Calculated properties

At the r²SCAN level, Zn3MnS4 (zinc manganese sulfide) (P3m1) shows an enthalpy of formation of -1.0 eV/atom. At the r2SCAN+U level, tetragonal PbVO3 shows an enthalpy of formation of -2.1 eV/atom. According to r2SCAN+rVV10, Ag2Ga2TeS3 (C2) has an enthalpy of formation of -0.5 eV/atom. According to r2SCAN+U, Cu2VO5 (copper vanadium oxide) (Pnnm) has an enthalpy of formation of -1.3 eV/atom. According to r2SCAN+rVV10, pašavaite (Pd3Pb2Te2) has an enthalpy of formation of -0.4 eV/atom. According to r²SCAN, In2AlAs3 (Cc) has an enthalpy of formation of -0.5 eV/atom. At the r2SCAN+rVV10 level, AgMg2AlSe4 (Pmn21) shows an enthalpy of formation of -1.1 eV/atom. According to r²SCAN, Ca2RhIrO6 (calcium rhodium iridium oxide) (C2/m) has an enthalpy of formation of -1.9 eV/atom. At the r²SCAN level, Ti3TaC2 (titanium tantalum carbide) (R-3m) shows an enthalpy of formation of -0.7 eV/atom. According to HSE, Na2CoGaO4 (sodium cobalt gallium oxide) (R-3m) has an enthalpy of formation of -1.7 eV/atom. According to r2SCAN+U, In3CrF6 (indium chromium fluoride) (Pnnm) has an enthalpy of formation of -2.3 eV/atom. According to r2SCAN+U, ScV2O6 (P-1) has an enthalpy of formation of -2.8 eV/atom.